Simulation summary

GGA-PBEsol predicts that L12 Pt3Mn [Pm-3m] (spins alternating (111) planes) (remark: doubtful: it includes the strain energy of another functional's geometry) has an energy relative to the ferromagnetic start of 191.9 meV per Mn atom.

r2SCAN+rVV10 predicts that MnSO4 [Cmcm] (no spin) (remark: doubtful: it includes the strain energy of another functional's geometry) has an energy relative to the ferromagnetic start of 3211 meV per Mn atom.

GGA-PBEsol predicts that orthorhombic LiMnSnO4 [Pmc21] (ISPIN = 1) (remark: doubtful) has an energy relative to the ferromagnetic start of 936.4 meV per Mn atom.

GGA-PBE predicts that rhombohedral BiMn2SbO6 [R3] (opposite spins on successive (0001) layers) (remark: doubtful: it includes the strain energy of another functional's geometry) has an energy relative to the ferromagnetic start of 115.1 meV per Mn atom.

LDA gives orthorhombic MnAlF5 [Cmcm] (opposite spins on successive (001) layers) (remark: doubtful: it includes the strain energy of another functional's geometry) an energy relative to the ferromagnetic start of -0.56 meV per Mn atom.

r²SCAN predicts that orthorhombic manganese silicon nitride [Pna21] (ISPIN = 1) has an energy relative to the ferromagnetic start of 2352 meV per Mn atom.

r²SCAN predicts that tetragonal dimanganese arsenide [P4/nmm] (opposite spins on successive (110) layers) (remark: doubtful: it includes the strain energy of another functional's geometry) has an energy relative to the ferromagnetic start of -84.17 meV per Mn atom.

LDA gives ZrMn2 Laves phase (ISPIN = 1) (remark: doubtful: it includes the strain energy of another functional's geometry) an energy relative to the ferromagnetic start of -3.96 meV per Mn atom.

LDA gives tetragonal BaYMn2O5 [P4/mmm] (ISPIN = 1) (remark: doubtful: it includes the strain energy of another functional's geometry) an energy relative to the ferromagnetic start of 661.0 meV per Mn atom.

revPBE predicts that Na2Mn2PAs [P4mm] (no spin) (remark: doubtful: it includes the strain energy of another functional's geometry) has an energy relative to the ferromagnetic start of 207.2 meV per Mn atom.

r²SCAN gives YMn2Ge2C [P4/mmm] (spins alternating (110) planes) (remark: doubtful: it includes the strain energy of another functional's geometry) an energy relative to the ferromagnetic start of -67.74 meV per Mn atom.

MS2 gives MnB4 [Pnnm] (no spin) (remark: doubtful: it includes the strain energy of another functional's geometry) an energy relative to the ferromagnetic start of 121.4 meV per Mn atom.

GGA-PBEsol predicts that orthorhombic Mn3PtZn4 [Cmmm] (ISPIN = 1) (remark: doubtful) has an energy relative to the ferromagnetic start of 361.9 meV per Mn atom.

GGA-PBEsol gives hexagonal CaMnN2 [P63/mmc] (ISPIN = 1) (remark: doubtful: it includes the strain energy of another functional's geometry) an energy relative to the ferromagnetic start of 630.4 meV per Mn atom.

GGA-PBEsol predicts that monoclinic ordered MnGa0.6Al0.4 [C2/m] (opposite spins on successive (010) layers) (remark: doubtful: it includes the strain energy of another functional's geometry) has an energy relative to the ferromagnetic start of 113.8 meV per Mn atom.

PBE+U gives rhombohedral K3NaMnCl6 [R-3c] (opposite spins on successive (0001) layers) (remark: doubtful: it includes the strain energy of another functional's geometry) an energy relative to the ferromagnetic start of 0.37 meV per Mn atom.